crystal & system & method & remark & enthalpy of mixing from the two-dimensional end members BiSbS3 and BiGaS3 of the same structure type [meV per atom] \\
\hline
Bi2GaSbS6 & sheet & DFT (PBE) & doubtful: it includes the strain energy of another functional's geometry & 20.19 \\